Crystal	Space group	Functional	Remark	E_form [eV atom⁻¹]
Mn3Si4	I4/mmm	HSE06	doubtful: it includes the strain energy of another functional's geometry	0.30
LaY5C3Se3	#8	HSE06	-	-1.33
Sr2PdAuIn4	Amm2	HSE06	doubtful: it includes the strain energy of another functional's geometry	-0.64
Ta2TiSiC4	P3m1	PET-OMAD-S (machine-learned potential)	-	-0.03
Co3Pd2	#194	MACE-MPA-0 (machine-learned potential)	-	0.09
Cu2HgGeTe2S2	#31	GGA-PBEsol	-	-0.16
HfZrNb4Al8	#123	LDA	doubtful: it includes the strain energy of another functional's geometry	-0.38
Zn2Sn2P2BiSb	#1	PET-MAD-S 1.6 (machine-learned potential)	-	-0.12